triclinic C8H6Cl2LiN2O5 in P-1
functional: r²SCAN+rVV10
electrons per atom (filled shells, C 2p): 2.3
band centre from the valence band top (filled shells, C 2p): -5.95 eV
electrons per atom (filled shells, O 2p): 4.9
band centre from the valence band top (filled shells, O 2p): -4.32 eV
electrons per atom (filled shells, N 2p): 3.5
band centre from the valence band top (filled shells, N 2p): -4.02 eV

monoclinic C15H10CdO6 in P2/c
functional: r²SCAN+rVV10
electrons per atom (filled shells, Cd 4d): 10
band centre from the valence band top (filled shells, Cd 4d): -6.58 eV
electrons per atom (filled shells, H 1s): 0.6
band centre from the valence band top (filled shells, H 1s): -5.61 eV
electrons per atom (filled shells, C 2p): 2.7
band centre from the valence band top (filled shells, C 2p): -4.60 eV

monoclinic Rb3Nd2TbTe6 in C2/m
functional: r²SCAN+rVV10
electrons per atom (filled shells, Te 5p): 4.8
band centre from the valence band top (filled shells, Te 5p): -1.55 eV

FeIrSb6 in C2/m
functional: r²SCAN+rVV10
electrons per atom (filled shells, Sb 5p): 3.3
band centre from the Fermi level (filled shells, Sb 5p): -3.10 eV

monoclinic Y3Pt4Ge6 in P2_1/m
functional: r2SCAN meta-GGA
electrons per atom (filled shells, Y 4d): 2.1
band centre from the Fermi level (filled shells, Y 4d): -2.89 eV
electrons per atom (filled shells, Pt 5d): 8.9
band centre from the Fermi level (filled shells, Pt 5d): -4.39 eV
electrons per atom (filled shells, Ge 4s): 1.4
band centre from the Fermi level (filled shells, Ge 4s): -9.28 eV

rhombohedral MnSiTe3 in R-3
functional: r²SCAN+rVV10
electrons per atom (filled shells, Mn 3d): 5.4
band centre from the Fermi level (filled shells, Mn 3d): -3.50 eV
electrons per atom (filled shells, Si 3p): 2.6
electrons per atom (filled shells, Te 5s): 1.8
band centre from the Fermi level (filled shells, Te 5s): -11.20 eV
electrons per atom (filled shells, Te 5p): 4.4

monoclinic C10H8Cl2CuN2 in C2/c
functional: r²SCAN+rVV10
electrons per atom (filled shells, N 2p): 3.4
band centre from the valence band top (filled shells, N 2p): -5.07 eV
electrons per atom (filled shells, H 1s): 0.7
band centre from the valence band top (filled shells, H 1s): -6.26 eV
electrons per atom (filled shells, Cu 3d): 9.3
band centre from the valence band top (filled shells, Cu 3d): -2.16 eV

cubic Mn7O12 in Im-3
functional: r²SCAN+U
electrons per atom (filled shells, Mn 3d): 4.8
band centre from the Fermi level (filled shells, Mn 3d): -4.78 eV
electrons per atom (filled shells, O 2p): 5.0
band centre from the Fermi level (filled shells, O 2p): -4.17 eV

La2Cu2GeSi in P-6m2
functional: r2SCAN meta-GGA
electrons per atom (filled shells, La 5d): 2.0
band centre from the Fermi level (filled shells, La 5d): -2.51 eV
electrons per atom (filled shells, La 4f): 0.2
band centre from the Fermi level (filled shells, La 4f): -1.71 eV
electrons per atom (filled shells, Cu 3d): 9.7
band centre from the Fermi level (filled shells, Cu 3d): -3.33 eV

monoclinic C12H11CdN9O3 in C2
functional: r²SCAN+rVV10
electrons per atom (filled shells, Cd 4d): 9.9
band centre from the valence band top (filled shells, Cd 4d): -6.23 eV
electrons per atom (filled shells, C 2p): 2.5
band centre from the valence band top (filled shells, C 2p): -4.94 eV
electrons per atom (filled shells, O 2p): 4.8
band centre from the valence band top (filled shells, O 2p): -4.45 eV

orthorhombic Cs3IO5 in Cmcm
functional: r2SCAN meta-GGA
electrons per atom (filled shells, Cs 5p): 5.9
band centre from the valence band top (filled shells, Cs 5p): -7.00 eV
electrons per atom (filled shells, I 5p): 1.6
band centre from the valence band top (filled shells, I 5p): -5.34 eV
electrons per atom (filled shells, O 2p): 5.1
band centre from the valence band top (filled shells, O 2p): -1.96 eV

Co3Cr(PO4)4 in Pm
functional: r²SCAN+U
electrons per atom (filled shells, O 2p): 5.0
band centre from the valence band top (filled shells, O 2p): -3.59 eV